At the r2SCAN+rVV10//rev-vdW-DF2 level, the decomposition of chemisorbed or physisorbed Hf(NH)Br to surface-bound Hf(NH) and Br on Hf/N-terminated HfN(100) (remark: this method puts whole depositions too far uphill; the program warned about an electronic state) shows a reaction energy E_rxn, non-interacting separate adsorbates of 0.85 eV.

According to r2SCAN+rVV10//rev-vdW-DF2, the elementary step SiH3CH3* + * → SiH2CH3* + H* on tetragonal WSi2(112) with Si termination (remark: not checked against measurements) has a reaction energy E_rxn, non-interacting separate adsorbates of -1.35 eV.